r2SCAN+rVV10 gives zincblende Al₀.₇₅Sc₀.₂₅N with 8.33% of the cations replaced by Ti and 8.33% of the anions by C (relaxed lattice parameters and positions (zero stress), one Al₃₂Sc₁₂Ti₄C₄N₄₄ SQS, no configurational averaging) (remark: not checked against measurements) a lattice constant a of 4.523 Å. r2SCAN+rVV10//rev-vdW-DF2 gives HCl adsorbed on Si-terminated Mo3Si(110) precovered with 11.8 N per nm² (1.35 nm² cell) (remark: the same calculation in rev-vdW-DF2 missed its lab check on clean surfaces; the surface itself rearranges; the layer rearranges into a lower form than its reference; an adsorbed state may be short-lived; may include a further rebuilding of the surface) an adsorption energy (negative if bound) of -0.26 eV and a change in adsorption energy from the clean surface (positive if weaker) of 0.06 eV. HSE predicts that interstitial Ru in corundum (aluminium oxide) (charge 0, spin 1, about S6 symmetry, nucleus: Al with 6 O at 1.84 to 2.13 Å and 1 Ru at 2.20 Å, 2.2 Å from the atom with the most spin, mean of 2 alike) (remark: the ground state is unsure; the isotropic part lacks core polarization) has an isotropic ²⁷Al hyperfine coupling a of -26.4 MHz and an axial ²⁷Al hyperfine coupling b (A∥ = a + 2b) of 0.80 MHz. HISS gives the oxygen vacancy (V_O) close to the interface of gallium-terminated GaAs(001) with HfO₂ (3.5 Å into the amorphous HfO2 from interface 2, the lower cation-terminated (001) face of GaAs against HfO2, at a site bonded to 2 Hf) (remark: one site in one model; one charge is only metastable; includes a wider rearrangement of the stack; the defect moves or rebonds away from this site; a lower structure may be missing; the same calculation in HSE06 missed its lab check) a transition level above valence band of GaAs (+2/+1) of 2.63 eV and a transition level above valence band of GaAs (+2/0) of 2.41 eV. HSE gives Al at the Si position paired with a C vacancy in 4H-carborundum in P6₃mc (h site of C, k site of Si, net magnetization 0 μB in the +1 charge state and 1 μB in the 0 charge state, +1 charge state in a metastable structure) (remark: such values missed their lab check) a relaxation energy (charge +1, from the geometry of charge 0) of 0.48 eV, a Huang Rhys factor (charge +1, from the geometry of charge 0) of 9.8, an effective phonon energy (charge +1, along the +1/0 configuration coordinate) of 43 meV, a relaxation energy (charge 0, from the geometry of charge +1) of 0.42 eV, a Huang Rhys factor (charge 0, from the geometry of charge +1) of 8.8 and an effective phonon energy (charge 0, along the +1/0 configuration coordinate) of 41 meV. HSE predicts that a Si vacancy near the interface of Al2O3 on 4H-SiC(0001) (0.8 Å into the 4H-SiC from interface 1, the Si face, (0001), of 4H-SiC against Al2O3, at a site bonded to 3 C + 1 O) (remark: one site in one model; this method missed its lab check) has an isotropic C-13 hyperfine coupling of the atom with the most spin (charge state -2) of 59.1 MHz. r²SCAN predicts that an O atom (bonded to 1 In and 2 Ga at 1.91 to 2.11 Å) in amorphous In-Ga oxide (In:Ga = 1:2) (defect-free, quenched sample 7) (remark: such values missed their lab check; a learned potential made the glass) has a quadrupole coupling C_Q of ¹⁷O of 4.44 MHz and a field-gradient asymmetry η of 0.72. r²SCAN gives RuSi (ruthenium monosilicide) in Pm3̄m (under [221] uniaxial tensile stress) (remark: not checked against measurements; approximate; only a few wavevectors were tested) a true stress at the first instability (by a soft phonon) of 14.9 GPa and an engineering tensile strain at the first instability of 7.4 %. HSE06 ΔSCF on r2SCAN+rVV10 geometries predicts that a C atom (in C9H21O3Ti; bonded to 3 H and C; one of 6 alike) of the adsorbed product of the step O-H* + Ti(OiPr)4 → O-Ti(OiPr)3* + iPrOH on hydroxylated anatase TiO2(001), with 4.7 terminal OH per nm² (coverage 0.78 per nm²) (remark: not checked against measurements; the real surface's full reconstruction is left out; the product may have lower forms) has a core-level C 1s binding-energy shift (relative to C bonded to 3 H and C in gaseous Ti(OiPr)4) of -0.39 eV. RPBE//rev-vdW-DF2 predicts that HCO(ads) → CH(ads) + O(ads) on Al/Cu-terminated η2-CuAl(001) in the b < c < a axis setting has an activation barrier from the adsorbed reactant of 0.78 eV. RPBE//r2SCAN+rVV10 gives the removal of one surface atom as CCl2(g) on diamond(100)-(2×1), with one H on each dimer atom, after replacing 7.9 H per nm² by Cl (1.01 nm² surface cell) (remark: not checked against measurements; an upper bound) a removal energy (at the easiest site found, with any ligands taken from the surface) of 7.79 eV. HSE predicts that Be at the Ga position paired with S at the O position in monoclinic gallia (lowest-energy configuration for each charge state) (remark: not checked against measurements) has a relaxation volume (charge +3, Fermi level at the valence band top) of 10.2 Å³, a relaxation volume (charge +3, Fermi level at the conduction band bottom) of 32.5 Å³, a slope of the formation energy with tensile biaxial strain in the (001) plane (charge +3, Fermi level at the valence band top) of 41 meV/% and a slope of the formation energy with tensile strain under uniaxial stress along [100] (charge +3, Fermi level at the valence band top) of 106 meV/%. rev-vdW-DF2 predicts that the reaction HCHO* → CH₂* + O* on Rh(111) precovered with 1.3 hfac per nm² (1.57 nm² cell, hfac: hexafluoroacetylacetonate) (remark: this method missed its lab check on clean surfaces' barriers; the clean surface's cell may differ in width) has an energy of the transition state less that on the clean surface, both relative to the gas of -0.07 eV. GGA-PBEsol gives a 3-atom Au cluster on bare RuAl(110) (lowest flat-lying form) a shortest Au-Au distance within the cluster of 2.84 Å, a shortest distance to a surface Al atom of 2.47 Å, a net Bader charge on the cluster of -1.50 e, a net Hirshfeld spin moment on the cluster of 0.0 μB and an adhesion energy against the free cluster frozen in this shape (positive if bound) of 7.87 eV. RPBE gives a N3≡Ga• dangling bond near the SiO₂/Al₀.₂₅Ga₀.₇₅N polar-face interfaces (0.6 Å into the Al0.25Ga0.75N from interface 1, the metal face, (0001), of Al0.25Ga0.75N against SiO2, total charge 0, reaction: among the atoms of Ga-H + H′2, a step that breaks Ga-H and H-H and forms Ga-O and H-H) (remark: one path at one site in one model; a more direct path may be much lower; the H2 is bound to the site; the products have a lower arrangement; not checked against measurements) a reverse barrier of 0.09 eV. r²SCAN predicts that an O atom (bonded to 2 Ga and 1 Zn; 3.33 Å from the defect) at an O vacancy (charge +2; the missing O was bonded to 2 Ga and 1 Zn; nearest metals Zn at 2.2 Å, Ga at 2.4 Å, Ga at 2.9 Å, Zn at 3.3 Å and Ga at 3.3 Å) in amorphous Ga-Zn oxide (Ga:Zn = 5:1) (remark: such values missed their lab check; a learned potential made the glass; includes a lasting rearrangement of the glass) has a quadrupole coupling C_Q of ¹⁷O of 5.09 MHz and a field-gradient asymmetry η of 0.10.